## tetragonal CuGaCl4 [P-42c, tetragonal]
r²SCAN results
computed band gap: 2.3 eV